DFT results

formula; symmetry; case; method; remark; result; expt.
monoclinic CdSnSiO5; C2/c; -; AK13; -; "relative permittivity εr (electronic contribution, averaged over directions) 3.209; direction-averaged n(0) 1.791"; -
tetragonal ordered Cd0.6Mg0.4Se0.2Te0.8; I-4m2; under an applied pressure of 4 GPa; DFT (PBEsol); doubtful; "relative permittivity εr (electronic contribution, averaged over directions) 7.279; direction-averaged n(0) 2.698"; -
orthorhombic BaAl2Se2Te2; Cccm; -; DFT (PBEsol); -; "relative permittivity εr (electronic contribution, averaged over directions) 6.362; direction-averaged n(0) 2.522"; -
monoclinic Si2GeO6; Cc; -; DFT (PBEsol); -; "relative permittivity εr (electronic contribution, averaged over directions) 2.673; direction-averaged n(0) 1.635"; -
hexagonal Na3Ba3AsSb2; P-62m; -; DFT (PBEsol); doubtful; "relative permittivity εr (electronic contribution, averaged over directions) 9.893; direction-averaged n(0) 3.145"; -
tetragonal MgAlNS; P4/mmm; -; r2SCAN meta-GGA; doubtful; "relative permittivity εr (electronic contribution, averaged over directions) 7.250; direction-averaged n(0) 2.692"; -
orthorhombic Ca3SnF2; Cmcm; -; r2SCAN meta-GGA; doubtful; "relative permittivity εr (electronic contribution, averaged over directions) 9.123; direction-averaged n(0) 3.020"; -
MgZn4SeTe4; Imm2; -; DFT (PBEsol); doubtful; "relative permittivity εr (electronic contribution, averaged over directions) 8.038; direction-averaged n(0) 2.835"; -
BaInAlTe4; P4/nbm; -; DFT (PBEsol); doubtful; "relative permittivity εr (electronic contribution, averaged over directions) 8.367; orientation-averaged phonon thermal conductivity at 300 K 1.397 W/(m K); phonon thermal conductivity perpendicular to the c-axis at 300 K 1.220 W/(m K); lattice contribution to the c-axis thermal conductivity at 300 K 1.749 W/(m K); lattice thermal conductivity (κxx + κyy + κzz)/3 at 300 K with one isotope per element 1.407 W/(m K); direction-averaged n(0) 2.893"; -
monoclinic ordered Rb0.5Cs0.5AgAuP; C2; -; r2SCAN meta-GGA; doubtful; "relative permittivity εr (electronic contribution, averaged over directions) 7.963; direction-averaged n(0) 2.822"; -
tetragonal Cs2PdH4; P4_2/mnm; -; SOGGA; -; "relative permittivity εr (electronic contribution, averaged over directions) 2.969; direction-averaged n(0) 1.723; birefringence (ne − no) 0.017"; -
orthorhombic rubidium pentafluoroantimonate; Cmcm; -; DFT (PBEsol); -; "relative permittivity εr (electronic contribution, averaged over directions) 2.420; direction-averaged n(0) 1.556"; -
trigonal SrCd2H6; P-31m; -; r2SCAN meta-GGA; -; "relative permittivity εr (electronic contribution, averaged over directions) 4.593; direction-averaged n(0) 2.143"; -
NaLiAu2F8; C2/m; -; DFT (PBEsol); -; "relative permittivity εr (electronic contribution, averaged over directions) 2.481; direction-averaged n(0) 1.575"; -
monoclinic CsScSe2; C2/c; -; r2SCAN+D3(BJ)-ATM; -; "relative permittivity εr (electronic contribution, averaged over directions) 3.685; direction-averaged n(0) 1.920"; -
trigonal BaSn2Te3; P-3m1; -; DFT (PBEsol); doubtful; "relative permittivity εr (electronic contribution, averaged over directions) 17.36; direction-averaged n(0) 4.166"; -
rhombohedral YCuSTe; R-3m; -; DFT (PBEsol); doubtful; "relative permittivity εr (electronic contribution, averaged over directions) 11.18; direction-averaged n(0) 3.344"; -
monoclinic Sr2As2O2Se3; C2/m; -; r2SCAN meta-GGA; doubtful; "relative permittivity εr (electronic contribution, averaged over directions) 10.83; direction-averaged n(0) 3.290"; -
triclinic NaLa2TaS4O2; P1; -; r2SCAN meta-GGA; -; "relative permittivity εr (electronic contribution, averaged over directions) 5.812; direction-averaged n(0) 2.411"; -
orthorhombic Cu2SiS3; Cmc2_1; -; r2SCAN+D3(BJ); -; "relative permittivity εr (electronic contribution, averaged over directions) 7.817; direction-averaged n(0) 2.796"; -
monoclinic CdInGaSe2Te2; C2; -; r2SCAN+D3(BJ); -; "relative permittivity εr (electronic contribution, averaged over directions) 7.476; direction-averaged n(0) 2.734"; -
monoclinic CsRbTlInTe2; Pm; -; DFT (PBEsol); doubtful; "relative permittivity εr (electronic contribution, averaged over directions) 7.463; direction-averaged n(0) 2.732"; -
trigonal Be3Zn3S5Se; P3m1; (0001) plane strained biaxially by +2%, remaining dimensions unchanged; r2SCAN+D3(BJ); -; "relative permittivity εr (electronic contribution, averaged over directions) 5.274; direction-averaged n(0) 2.296; birefringence (ne − no) 0.010"; -
CsNaIn2O2; Cm; -; r2SCAN+D3(BJ); -; "relative permittivity εr (electronic contribution, averaged over directions) 5.324; direction-averaged n(0) 2.308"; -
BaSrBiF; P4/nmm; -; r2SCAN+D3(BJ); doubtful; "relative permittivity εr (electronic contribution, averaged over directions) 6.555; direction-averaged n(0) 2.560"; -
rhombohedral SrInGaSnO6; R3; lattice fixed to that of SrAlInSnO6; SOGGA; -; "relative permittivity εr (electronic contribution, averaged over directions) 4.443; direction-averaged n(0) 2.108; birefringence (ne − no) -0.025"; -
α-quartz silica; -; -; r2SCAN+D3(BJ)-ATM; -; "relative permittivity εr (electronic contribution, averaged over directions) 2.405; direction-averaged n(0) 1.551; birefringence (ne − no) 0.009"; electronic permittivity = 2.4 (α-quartz), refractive index = 1.54 (quartz, rounded), size of the birefringence = 0.009 (quartz, amethyst quartz)
Ba2MgAs2; Cmc21; -; r2SCAN meta-GGA; -; "relative permittivity εr (electronic contribution, averaged over directions) 7.987; direction-averaged n(0) 2.826"; -
monoclinic RbKCaPbO4; P2/m; -; r2SCAN meta-GGA; -; "relative permittivity εr (electronic contribution, averaged over directions) 3.874; direction-averaged n(0) 1.968"; -
rhombohedral LaRhF6; R-3; -; N12; -; "relative permittivity εr (electronic contribution, averaged over directions) 2.687; direction-averaged n(0) 1.639"; -
HfTiSnO6; P312; -; DFT (PBEsol); -; "relative permittivity εr (electronic contribution, averaged over directions) 5.630; direction-averaged n(0) 2.373; birefringence (ne − no) -0.223"; -
rhombohedral LaSc3O6; R3; -; HLE16; -; "relative permittivity εr (electronic contribution, averaged over directions) 4.971; direction-averaged n(0) 2.229; birefringence (ne − no) -0.115"; -